When ε-HfH2 [I4/mmm] is calculated with DFT-PBEsol, the K0 is 157 GPa.